Computed values

compound & space group & experimental value & functional & result \\
\hline
TaCrC & R-3m, no. 166 & - & r2SCAN & formation energy -0.3 eV/atom \\
AlPO4 & Pnma & AlPO4 (berlinite (α-quartz type), P3121): density = 2.618 g/cm³ (298 K, X-ray diffraction) & r2SCAN & density 1.92 g/cm³; energy above competing phases 19 meV/atom; cohesive energy 5.90 eV/atom \\
TlIn3S5 & C2/m, no. 12 & - & r2SCAN & hole mass in the heaviest direction 5.63 mₑ; holes' distance to the next band at their edge 0.33 eV; holes' least distance to the next band, among the states near their edge 0.04 eV; distance from the holes' edge to the other spin's 0.00 eV \\
Ga3WN5 & Pc, no. 7 & - & r²SCAN+rVV10 & density 7.50 g/cm³; energy above competing phases 68 meV/atom; cohesive energy 5.19 eV/atom \\